Compound  Space group  Case  Functional  Remark  ω_max(Γ) [1/cm]
Cd4SSe2Te  P3m1  -1% biaxial strain in the (0001) plane  Stillinger-Weber (force field)  without LO-TO splitting  356
GaZr  P-6m2, hexagonal  with the lattice vectors of HfZr  DFT-r2SCAN  without LO-TO splitting  167
TiSi (titanium monosilicide)  Cmmm, orthorhombic  under biaxial strain of +2.25% in the (001) plane  DFT-PBE  without LO-TO splitting  347
GaAlNSb  P-6m2  -  SevenNet-0 (machine-learned potential)  without LO-TO splitting  303
Ni4N  P-43m  -  PET-OMat-S (machine-learned potential)  without LO-TO splitting  679
HfO2 (hafnium oxide)  -  2D sheet, biaxially strained in plane by +1.2%  PET-MAD-S 1.6 (machine-learned potential)  without LO-TO splitting  554
BaZrS3 (barium zirconium sulfide)  P6_3/mmc, hexagonal  -  PET-OMat-S (machine-learned potential)  without LO-TO splitting  354
Ga2S2Te  I4_1md, tetragonal  at 2 GPa  PET-OMat-S+D3(BJ) (machine-learned potential)  without LO-TO splitting  397